Simulation summary

Within PBEsol, interstitial N in a stack of amorphous SiO2 between Ru(0001) electrodes with 1.1 more O per nm² (1.0 Å from the electrode's outer plane at interface 1, 10.5×10¹³ per cm²) (remark: one site in one model) is found to have a number of Bader electrons that the electrode gains from the defect of -0.84 and a Bader charge of the N atom of -0.87 e.
F at the position of one O atom in amorphous ZrO₂ between Pt(111) electrodes (site coordinated to 1 Pt and 3 Zr, 2.4 Å from the electrode's surface plane at interface 1, 9.9×10¹³ cm⁻²) was studied in r2SCAN (remark: one site in one model), where its number of Bader electrons that the electrode gains from the defect equals 0.37, its length of the F atom's shortest bond, to Zr equals 2.15 Å and its Bader charge of the F atom equals -0.80 e.
Within LAK, N on O's site in a stack of amorphous HfO2 and amorphous SiO2 between TiN(001) electrodes with 1.7 more O per nm² (10.5 Å from the electrode's outer plane at interface 1 (with the amorphous HfO2) and 1.7 Å from the boundary between the oxides, in the amorphous HfO2, at a site bonded to 3 Hf, 8.6×10¹³ per cm²) (remark: one site in one model) is found to have a number of Bader electrons that the electrode gains from the defect of -0.52 and a Bader charge of the N atom of -1.78 e.
Within r2SCAN, an O vacancy in a stack of orthorhombic Hf0.5Zr0.5O2 between TiN(111) electrodes (interface 2, 3.6 Å between the site and the outermost electrode plane, in o-phase Hf₀.₅Zr₀.₅O₂, nearest neighbours 2 Hf and 1 Zr, 6.3·10¹³ cm⁻²) (remark: one site in one model) is found to have a number of Bader electrons that the electrode gains from the defect of 0.03 and a shortest distance across the vacancy, Hf-Zr of 3.43 Å.
O interstitial in a TiN(001)/amorphous ZrO₂/TiN(001) stack with 5.2 additional O per nm² (interface 1, 1.9 Å from the electrode's surface plane, 8.6×10¹³ /cm²) was studied in HSE06 (remark: one site in one model), where its number of Bader electrons that the electrode gains from the defect equals -0.94 and its Bader charge of the O atom equals -1.25 e.
C_O in a stack of (010)-oriented m-HfO₂ between (001)-oriented TiN electrodes (site coordinated to 3 Hf and 1 Ti, 2.2 Å from the electrode's surface plane at interface 1, 9.4×10¹³ cm⁻²) was studied in HSE06 (remark: one site in one model; includes another atom's leaving its site), where its number of Bader electrons that the electrode gains from the defect equals -0.78 and its Bader charge of the C atom equals -1.85 e.
an O vacancy in an O-enriched stack of amorphous SiO₂ between W(110) electrodes, 1.8 extra O per nm² (site coordinated to 1 Si and 2 W, 1.7 Å from the electrode's surface plane at interface 2, 8.8×10¹³ cm⁻²) was studied in LAK (remark: one site in one model), where its number of Bader electrons that the electrode gains from the defect equals 0.46.
Within HSE06, oxygen vacancy in Ru(0001)/a-Al₂O₃/Ru(0001) stack (N = 10.5×10¹³ cm⁻², a-Al₂O₃ site coordinated to 3 Al, 5.5 Å from the electrode's outermost plane at interface 2) (remark: one site in one model; run without spin) is found to have a number of Bader electrons that the electrode gains from the defect of 1.24 and a shortest distance across the vacancy, Al-Al of 3.00 Å.
Within PBEsol, F at the position of one O atom in amorphous Al₂O₃ between Pt(111) electrodes (site coordinated to 2 Al and 1 Pt, 2.5 Å from the electrode's surface plane at interface 1, 9.9×10¹³ cm⁻²) (remark: one site in one model) is found to have a number of Bader electrons that the electrode gains from the defect of 0.39 and a Bader charge of the F atom of -0.92 e.
an oxygen vacancy in a stack of a-HfO₂ between two Ti₃AlC(001) electrodes (N = 7.2×10¹³ cm⁻², a-HfO₂ site coordinated to 4 Hf, 3.8 Å from the electrode's outermost plane at interface 1) was studied in HSE06 (remark: one site in one model; includes a false magnetism of the electrode), where its number of Bader electrons that the electrode gains from the defect equals 0.00 and its shortest distance across the vacancy, Hf-Hf equals 3.18 Å.
Within r2SCAN, an O vacancy in a stack of amorphous Al2O3 between W(110) electrodes (8.4 Å from the electrode's outer plane at interface 2, in the amorphous Al2O3, at a site bonded to 3 Al, 8.8×10¹³ per cm²) (remark: one site in one model; another charge is nearly as low; unstable Bader basins) is found to have a number of Bader electrons that the electrode gains from the defect of -0.03.
Within r2SCAN, interstitial H in a metal/insulator/metal stack of amorphous HfO₂ between W(110) electrodes, with 6.2 more O per nm² (interface 1, 1.2 Å from the electrode's surface plane, 8.8×10¹³ /cm²) (remark: one site in one model) is found to have a number of Bader electrons that the electrode gains from the defect of -0.33, a length of the H atom's shortest bond, to W of 1.85 Å and a Bader charge of the H atom of -0.42 e.
oxygen vacancy in Ru(0001)/a-HfO₂/Ru(0001) stack (N = 10.5×10¹³ cm⁻², a-HfO₂ site coordinated to 3 Hf, 3.3 Å from the electrode's outermost plane at interface 1) was studied in LAK (remark: one site in one model), where its number of Bader electrons that the electrode gains from the defect equals 0.76.
substitutional Ti_Hf in a Mo(110)/m-HfO₂(010)/Mo(110) stack with 5.6 excess O atoms per nm² (within the monoclinic HfO₂ layer, d = 3.2 Å from the electrode's outermost plane, interface 1, 7 O neighbours, 9.4×10¹³ cm^-2) was studied in r2SCAN (remark: one site in one model), where its number of Bader electrons that the electrode gains from the defect equals -0.06, its length of the Ti atom's shortest bond, to O equals 1.92 Å and its Bader charge of the Ti atom equals 2.31 e.
Within LAK, an interstitial H atom in a stack of orthorhombic Hf₀.₅Zr₀.₅O₂ sandwiched between W(001) electrodes (interface 2, 1.5 Å from the electrode's surface plane, 7.5×10¹³ /cm²) (remark: one site in one model) is found to have a number of Bader electrons that the electrode gains from the defect of -0.44 and a Bader charge of the H atom of -0.63 e.
Within LAK, substitutional Al at the Hf site in an amorphous HfO₂ stack between TaN(001) electrodes with 4.8 extra O/nm² (site coordinated to 1 N and 6 O, 2.7 Å from the electrode's surface plane at interface 1, 8.0×10¹³ cm⁻²) (remark: one site in one model) is found to have a number of Bader electrons that the electrode gains from the defect of -0.42 and a Bader charge of the Al atom of 2.58 e.
an O vacancy in an O-enriched stack of amorphous Al₂O₃ between Mo(110) electrodes, 6.2 extra O per nm² (site coordinated to 1 Al and 3 Mo, 1.2 Å from the electrode's surface plane at interface 1, 8.9×10¹³ cm⁻²) was studied in r2SCAN (remark: one site in one model), where its number of Bader electrons that the electrode gains from the defect equals 1.06 and its shortest distance across the vacancy, Mo-Mo equals 2.59 Å.
Within HSE06, O interstitial in a TaN(001)/amorphous Al₂O₃/TaN(001) stack with 4.8 additional O per nm² (interface 1, 1.7 Å from the electrode's surface plane, 8.0×10¹³ /cm²) (remark: one site in one model) is found to have a number of Bader electrons that the electrode gains from the defect of -1.06 and a Bader charge of the O atom of -1.37 e.
Within r2SCAN, substitutional La at the Si site in an amorphous SiO₂ stack between TiN(001) electrodes with 1.7 extra O/nm² (N = 8.6×10¹³ cm⁻², a-SiO₂ site coordinated to 4 O, 9.8 Å from the electrode's outermost plane at interface 2) (remark: one site in one model; includes another atom's leaving its site) is found to have a number of Bader electrons that the electrode gains from the defect of -0.45, a Bader charge of the La atom of 2.20 e and a length of the La atom's shortest bond, to O of 2.17 Å.
Within LAK, TiN(001)/a-Ta₂O₅/TiN(001) stack with an interstitial H (interface 1, 1.1 Å from the electrode's surface plane, 8.6×10¹³ /cm²) (remark: one site in one model) is found to have a number of Bader electrons that the electrode gains from the defect of 0.34 and a Bader charge of the H atom of 0.41 e.
oxygen vacancy in Pt(111)/a-HfO₂/Pt(111) stack (N = 9.9×10¹³ cm⁻², a-HfO₂ site coordinated to 4 Hf, 5.2 Å from the electrode's outermost plane at interface 2) was studied in r2SCAN (remark: one site in one model), where its number of Bader electrons that the electrode gains from the defect equals 0.88 and its shortest distance across the vacancy, Hf-Hf equals 3.27 Å.
Within HSE06, an O vacancy in a TaC(001)/monoclinic HfO₂(001)/TaC(001) stack (site coordinated to 2 Hf and 1 Ta, 2.1 Å from the electrode's surface plane at interface 2, 7.5×10¹³ cm⁻²) (remark: one site in one model; includes another atom's leaving its site) is found to have a number of Bader electrons that the electrode gains from the defect of 1.35.